First-principles data

SiO2 film on a relaxed Si0.25Ge0.75(001) substrate, Ge atom (bonded to 2 Si at 2.45 to 2.46 Å and 1 Ge at 2.54 Å; 0.0 Å from the defect's centre; 0.7 Å into the Si0.25Ge0.75 from the interface) at a Ge dangling bond (backed by two Si and one Ge) (charge -1; 0.7 Å into the Si0.25Ge0.75 from the interface) in a stack by DFT-HSE06 (remark: one small model of the interface; the alloy is an ordered stand-in) → IAO-derived net atomic charge q(Ge) in the ground state -0.31 e